Simulation summary

gas-phase dissociative ionization e⁻ + Pt(OH)(hfac) → Pt(hfac)⁺ + OH + 2 e⁻, hfac: hexafluoroacetylacetonato / r2SCAN-D4//ωB97X-D3(BJ) (remark: not checked against measurements) / thermochemical threshold energy at 0 K: 11.60 eV
gas-phase dissociative ionization e⁻ + Cr(CO)4(CNMe) → Cr(CO)4 + CNMe⁺ + 2 e⁻, CNMe: methyl isocyanide / r2SCAN-D4//ωB97X-D3(BJ) / thermochemical threshold energy at 0 K: 13.09 eV
gas-phase dissociative electron attachment e⁻ + LaCl3(NHMe2) → LaCl3⁻ + HNMe2 / CCSD(T)//ωB97X-D3(BJ) (remark: not checked against measurements) / thermochemical threshold energy at 0 K: -0.02 eV
gas-phase dissociative ionization e⁻ + IrCp(CO)(NCMe) → IrCp(NCMe)⁺ (rearranged) + CO + 2 e⁻, NCMe: acetonitrile / B2GP-PLYP-D3(BJ)//ωB97X-D3(BJ) (remark: not checked against measurements) / thermochemical threshold energy at 0 K: 8.80 eV